orthorhombic Hf5ZrGa2N2 in Amm2, no. 38 | WC (remark: doubtful: it includes the strain energy of another functional's geometry) | heat of formation -1.21 eV per atom
tetragonal W3Si2 in P4/mbm, no. 127 | DFT-LDA | average volume per atom 14.0 Å³ per atom
rhombohedral CuSnAsTe in R3m, no. 160 | r2SCAN meta-GGA | heat of formation -0.14 eV per atom
cotunnite (PbCl2) in Pnma, at 8 GPa | DFT (PBEsol) (remark: without LO-TO splitting) | highest Γ-point phonon frequency 257 cm-1